Task: estimate the WC result for the monoclinic InAl2Sb3 (010) surface (Cc, no. 9) (d_slab = 6.7 Å).
Answer: EA 4.6 eV